First-principles data

At the PBE0-D3(BJ) level, gaseous Ru(Me-amd)2(CO)2 (Me-amd: N,N'-dimethylacetamidinato) shows a shortest Ru–N bond distance between the central atom and a ligand of 2.080 angstrom, a r$_{max}$(Ru–N), central atom to ligand of 2.122 angstrom, a r(Ru-C) between the central atom and the ligand of 1.857 angstrom, an IAO partial charge of the central Ru atom of 0.82 e and a QTAIM atomic charge q(Ru) at the central atom of 1.23 e.
According to ωB97X-D3(BJ), gaseous Ru(tBu-dad)⁺ (doublet, cation of: (1,4-di-tert-butyl-1,4-diazabutadiene)ruthenium) has a minimum center–ligand bond length r(Ru–N) of 1.927 angstrom, a longest Ru–N distance from the central atom to a ligand of 1.938 angstrom and a θ(N–Ru–N) of 80 °.